Formula  Space group  Case  Functional  Result  observed
Fe₅CoGa₆ intermetallic  P2/m  -  r2SCAN  magnetic moment 0.00 μB/atom  -
Cs2Cd3Te4  Ibam  -  HSE06  theoretical E_g 2.49 eV  band gap = 2.45 eV (single crystal, direct, undoped)
ZrSbSe  C2/m  neutral missing Zr atom  r2SCAN+rVV10  change in total cell magnetization due to one vacancy 0.00 μ_B  -
Ba₃Pd₂Zn intermetallic  Pnma  -  r2SCAN  magnetic moment 0.00 μB/atom  -
BaCu4As2  R-3m  (10-11) surface  r2SCAN  workfunction 3.58 eV  -
Hf5O2  C2/c  -  r2SCAN+rVV10  compression modulus 172 GPa  -
rubidium silver niobium selenide (Rb₂AgNbSe₄)  Fddd  -  r2SCAN+rVV10  G 9 GPa; Young's modulus 23 GPa  -
Bi₂Te₃ (bismuth telluride)  C2/m  Br interstitial  r2SCAN+rVV10, against HSE06's band edges  donor CTL below the CB minimum 0.29 eV; acceptor ionization energy ΔE_A from the valence band edge 0.26 eV; min(E_T − E_V, E_C − E_T) for the deepest defect level 0.26 eV  -
Na2TeO4  Pbcn  (110) surface  r2SCAN  E_vac − E_VBM 5.97 eV  -
ZnNiGe2O6  C2/c  -  r2SCAN+U  calculated density 5.54 g/cc; ΔE vs. competing phases 46 meV per atom  -
lutetium bismuth oxide (LuBi₃O₆)  R3̄  Na incorporated on the Bi sublattice  the study of a defect (r2SCAN, against HSE06's band edges)  defect formation energy at mid-gap under the most favorable growth conditions -0.65 eV  -
YRuSn2  Cmcm  -  r2SCAN  calculated density 8.20 g/cc; ΔE vs. competing phases -21 meV per atom; atomization energy per atom 4.79 eV/atom; N(E_F) 0.38 per eV per atom  -
BaAg₂ intermetallic  P6/mmm  -  r2SCAN  formation energy from the elements -0.29 eV/atom  -
Mn₅Ga intermetallic  C2/m  (312̄) slab  r2SCAN  γ_surf 1.44 J m-2  -
Sr2Bi2Se5  P-3m1  interstitial O  the study of a defect (r2SCAN+rVV10, against HSE06's band edges)  defect formation energy at mid-gap under the most favorable growth conditions 1.03 eV; midgap interstitial formation energy E_form relative to the elemental phase -0.94 eV  -
Rh₇Pt₃ intermetallic  C2/m  -  r2SCAN  formation energy from the elements -0.02 eV/atom  -
barium aluminum phosphide (Ba₃Al₂P₄)  C2/c  -  r2SCAN+rVV10  average volume per atom 27.6 A^3/atom  -
RuAl4  P-421c  (112) surface  r2SCAN  γ_surf 1.43 J m-2  -
wolframite-type scandium niobate  -  -  r2SCAN  high-frequency dielectric constant 4.98; frequency of the lowest Γ-point optical mode 140 cm^-1; maximum zone-center phonon frequency with LO-TO splitting 850 cm^-1  -
platinum copper germanide (Pt₅Cu₄Ge)  P4/m  -  r2SCAN  G 63 GPa; Young's modulus 172 GPa  -
Ti3TaN2  P21/m  -  r2SCAN  magnetic moment 0.00 μB/atom  -
CaSi₄O₉  P6̄c2  -  r2SCAN  average volume per atom 11.6 A^3/atom  -
α-titanium  -  -  PBEsol  G 47 GPa; Young's modulus 125 GPa  shear modulus = 45.6 GPa (α (hcp), 293 K), Young's modulus = 110 GPa (approximate)
Cs₃GeSe₃  C2/c  (010) slab  r2SCAN+rVV10  γ_surf 0.31 J m-2  -
La₃CuSn₂ intermetallic  Pnma  (001) slab  r2SCAN+rVV10  workfunction 3.41 eV  -
sodium gallium phosphide (NaGaP)  C2/m  -  r2SCAN+rVV10  formation energy from the elements -0.39 eV/atom  -
scandium indium sulfide (ScIn₃S₆)  I4₁/amd  (001) slab  r2SCAN+rVV10  E_vac − E_VBM (semilocal DFT) 6.30 eV; electron affinity χ from a semilocal functional 5.03 eV  -
RuTe₂ (ruthenium ditelluride)  Pa3̄  (201) slab  r2SCAN+rVV10  γ_surf 1.43 J m-2  -
lithium calcium antimonide (LiCaSb)  F4̄3m  (110) slab  r2SCAN+rVV10  E_vac − E_VBM 2.69 eV  -
Zr3Ru  P4/mmm  -  r2SCAN  average volume per atom 20.1 A^3/atom  -
Nb₃Au₂ intermetallic  I4/mmm  (001) slab  r2SCAN  γ_surf 1.62 J m-2  -
Pt3GaB  R32  -  r2SCAN  formation energy from the elements -0.45 eV/atom  -